First-principles data

Within SevenNet-l3i5 (machine-learned potential), SrPtIn2 [P21/m] is found to have a volume of 25 Å³ per atom.
Within DFT-PBEsol, a neutral In vacancy in Ba5Pt2In [Fmmm] (32-atom cell) is found to have a density of states within about 0.4 eV of the Fermi level of 0.817 states/eV per atom.
Within rMS-RPBEl, a neutral Sc antisite on the Y site (Sc_Y) in orthorhombic CuSc₂Y [Cmcm, orthorhombic] (32-atom cell, from the pure elements) (remark: doubtful: it includes the strain energy of another functional's geometry) is found to have a formation energy of 0.1 eV.
Within DFT-r2SCAN, the (100) surface of Ta4W [I4/m] (3.6 Å film) is found to have a density of states within about 0.2 eV of the Fermi level of 1.264 states/eV per atom.